First-principles data

Calculations on the carbon–nitrogen complex (C_O–N_O) in quartz (silica) [P3₂21] (charge 0, spin 1/2, about C1 symmetry, nucleus: Si with 3 O at 1.61 to 1.63 Å and 1 N at 1.76 Å, 2.94 Å from the atom with the most spin) with HSE (remark: the isotropic part lacks core polarization) yield a ²⁹Si principal hyperfine coupling constant (smallest in magnitude) of -5.59 MHz, a ²⁹Si A-tensor principal component of second-largest magnitude of -6.29 MHz and a largest-magnitude principal value of the ²⁹Si hyperfine tensor of -12.9 MHz.
With HSE, we obtain for a substitutional germanium impurity at the silicon site (Ge_Si) in Si₂N₂O (disilicon dinitride oxide) [Cmc2₁] (charge -1, spin 1/2, about C1 symmetry, nucleus: Si with 1 O at 1.61 Å and 3 N at 1.73 to 1.75 Å, 2.99 Å from the atom with the most spin) (remark: this charge is never the stable one; the isotropic part lacks core polarization) a ²⁹Si principal hyperfine coupling constant (smallest in magnitude) of 9.28 MHz, a ²⁹Si A-tensor principal component of second-largest magnitude of 12.1 MHz and a largest-magnitude principal value of the ²⁹Si hyperfine tensor of 12.4 MHz.
With HSE, we obtain for the indium–iron complex (In_Si–Feᵢ) in diamond cubic silicon [Fd3̄m] (charge +1, spin 2, about Cs symmetry, nucleus: Si with 4 Si at 2.36 Å, 5.93 Å from the atom with the most spin, mean of 2 alike) (remark: the isotropic part lacks core polarization) a ²⁹Si principal hyperfine coupling constant (smallest in magnitude) of -2.56 MHz, a ²⁹Si A-tensor principal component of second-largest magnitude of -2.61 MHz and a largest-magnitude principal value of the ²⁹Si hyperfine tensor of -4.64 MHz.
Calculations on the oxygen–oxygen complex (O_N–Oᵢ) in β-silicon nitride (charge 0, spin 1/2, on the N site with 3 Si at a mean 1.73 Å, about Cs symmetry, nucleus: Si with 1 O at 1.64 Å and 3 N at 1.71 to 1.73 Å, part of the defect, 1.64 Å from the atom with the most spin) with HSE (remark: the isotropic part lacks core polarization) yield a ²⁹Si principal hyperfine coupling constant (smallest in magnitude) of 18.7 MHz, a ²⁹Si A-tensor principal component of second-largest magnitude of 20.7 MHz and a largest-magnitude principal value of the ²⁹Si hyperfine tensor of 20.8 MHz.
Calculations on a substitutional chlorine impurity at the carbon site (Cl_C) in 4H-silicon carbide [P6₃mc] (4H polytype, charge 0, spin 1/2, on the hexagonal site of C, about Cs symmetry, nucleus: Si with 4 C at 1.89 to 1.90 Å and 1 Si at 2.64 Å, 2.64 Å from the atom with the most spin) with HSE (remark: the isotropic part lacks core polarization) yield a ²⁹Si principal hyperfine coupling constant (smallest in magnitude) of -23.9 MHz, a ²⁹Si A-tensor principal component of second-largest magnitude of -24.1 MHz and a largest-magnitude principal value of the ²⁹Si hyperfine tensor of -27.3 MHz.